Nb21S8 in I4/m, tetragonal, at 300 K
functional: r2SCAN
heat-carrier mean free path (median): 36 nm
median group speed of heat-conducting phonon modes: 2.9 km/s
median τph (heat carriers): 13 ps

AgIrF5 in C2/c, monoclinic, at 300 K
functional: r2SCAN
heat-carrier mean free path (median): 3.2 nm
median group speed of heat-conducting phonon modes: 1.7 km/s
median τph (heat carriers): 2.0 ps

LiGaRh4O8 in F-43m, cubic, at 600 K
functional: r2SCAN
heat-carrier mean free path (median): 82 nm
median group speed of heat-conducting phonon modes: 3.2 km/s
median τph (heat carriers): 21 ps

tetragonal spinel LiZnNbO4, at 300 K
functional: r2SCAN
heat-carrier mean free path (median): 61 nm
median group speed of heat-conducting phonon modes: 3.3 km/s
median τph (heat carriers): 17 ps

GaRuF6 in R-3, rhombohedral, at 600 K
functional: r2SCAN
heat-carrier mean free path (median): 14 nm
median group speed of heat-conducting phonon modes: 3.6 km/s
median τph (heat carriers): 3.9 ps

MnGa2WO8 in Cmmm, at 300 K
functional: r²SCAN+U
heat-carrier mean free path (median): 16 nm
median group speed of heat-conducting phonon modes: 3.4 km/s
median τph (heat carriers): 4.1 ps

CaCd2As2 in P-3m1, trigonal, at 300 K
functional: r2SCAN
heat-carrier mean free path (median): 39 nm
median group speed of heat-conducting phonon modes: 2.2 km/s
median τph (heat carriers): 16 ps

BaSr2Sb2 in P-3m1, trigonal, at 600 K
functional: r²SCAN+rVV10
heat-carrier mean free path (median): 11 nm
median group speed of heat-conducting phonon modes: 2.0 km/s
median τph (heat carriers): 4.8 ps